First-principles data

DFT (LDA) gives a PdRuAs(110) slab in F4̄3m (12.1 Å film) a calculated band gap of 0.00 eV. mBEEF gives SnHfO₄ in I4₁/amd a calculated band gap of 3.14 eV. DFT (r2SCAN) gives the (010) surface of Ga2Ge2O7 in C2/m (8.5 Å film) a calculated band gap of 3.43 eV. HSE12s predicts that Sr2AgO2Br in R-3m has a calculated band gap of 4.27 eV. DD-RSH-CAM predicts that InKP in P1̄ has a calculated band gap of 1.28 eV. HISS predicts that TiZrB in Cm has a calculated band gap of 0.00 eV. GW (G0W0@r2SCAN) gives a Li₂KSb(010) slab in Pmmn (14.0 Å film) a calculated band gap of 2.32 eV. r2SCAN50 gives GaAl7As8 in Pmm2 a calculated band gap of 4.13 eV.